Crystal & Space group & System & Theory & Remark & ΔE$_B$(Cu 2p) relative to the perfect crystal [eV] \\
\hline
Cu$_2$O (red copper oxide) & No. 224 & N incorporated on the O sublattice neighboring an O monovacancy, charge -1, atom: Cu with 1 O at 1.95 Å and 3 Cu at 2.44 Å, 1.4 Å from the defect & HSE06 ΔSCF on r2SCAN geometries & such values missed their lab check, which had only other elements & -0.60 \\